Formula & Space group & System & Method & Remark & Result & expt. \\
\hline
ErYAgCd & F-43m & - & PET-OMat-S (machine-learned potential) & - & G$_{VRH}$ 26.08 GPa; VRH Young's modulus 68.38 GPa; stiffness matrix element C11 84.64 GPa; stiffness matrix element C12 48.19 GPa; stiffness matrix element C44 33.15 GPa; Poisson's ratio (Voigt–Reuss–Hill average) 0.311 & - \\
Cs$_{2}$HgS$_{2}$ & Pbam, No. 55 & (010)-plane biaxial strain: +2.4% & DFT-PBEsol & - & lattice parameter a 8.108 Å; cell parameter along the b axis 9.890 Å; lattice parameter c 4.632 Å; mass per unit volume 4.743 g/cm3; avg. NN distance r$_{NN}$ 2.817 Å; d$_{min}$(Cs–first shell) 3.570 Å & - \\
Ge$_{7}$C & C2/m, No. 12 & - & GFN1-xTB (tight binding) & - & lowest zone-center optical phonon frequency (negative if imaginary) 45.94 1/cm & - \\
MgCu2-type ZrFe$_{2}$ & - & - & DFT-PBE & - & N(E) within ~0.2 eV of E$_{F}$ 0.819 states/eV per atom; spin polarisation in the vicinity of the Fermi level -15.58 %; maximum local spin moment 1.786 μ_B & ordered moment 1.56 μB (MgCu2 type, for Fe) \\
VSnS$_{4}$ & Cmmm, No. 65 & - & DFT (LDA) & - & net magnetization 0.15 Bohr magnetons per atom & - \\
AuMn & Pm-3m & - & DFT-PBEsol & not the ground state & mean atomic volume 15.7 Å3/atom & - \\
Rh$_{3}$Co$_{3}$Al$_{2}$ & P$\bar{6}$m2, No. 187 & - & SevenNet-l3i5 (machine-learned potential) & - & mean atomic volume 12.9 Å3/atom & - \\
SnPbSeTe & Pm & - & r2SCAN+rVV10 & - & mean atomic volume 31.2 Å3/atom & - \\
Pb$_{4}$SnSe$_{5}$ & I4/mmm, No. 139 & - & DFT-PBEsol & - & mean atomic volume 28.0 Å3/atom & - \\
In$_{6}$Se$_{5}$S & - & sheet, biaxially strained in plane by -1.2% & DFT-PBEsol & - & ionization potential 6.15 eV & - \\
CsRbMg2I6 & P-6m2 & - & HSE06@PBE & - & theoretical minimum vertical band gap 4.120 eV & - \\
HfNbO₄ & P-4m2, tetragonal & under uniaxial strain of +1.5% in the [100] direction, other dimensions fixed & BLYP & - & theoretical band gap 0.00 eV & - \\
InGa$_{2}$N$_{3}$ & P6$_{3}$mc, No. 186 & - & GFN1-xTB (tight binding) & - & bulk modulus B 91 GPa & - \\
Zr$_{3}$Mn$_{3}$Sn$_{2}$ & P$\bar{6}$m2, No. 187 & lattice fixed to that of Ti$_{3}$Mn$_{3}$Sn$_{2}$ & AM05 & - & net magnetization 0.73 Bohr magnetons per atom & - \\
SnReS3Se & P3m1 & - & PBE+D3(BJ) & - & mean atomic volume 20.2 Å3/atom & - \\
Mg$_{2}$SSe & P$\bar{4}$m2, No. 115 & - & MACE-MPA-0 (machine-learned potential) & without LO-TO splitting & highest phonon wavenumber at q = 0 (without LO–TO splitting) 296 1/cm & - \\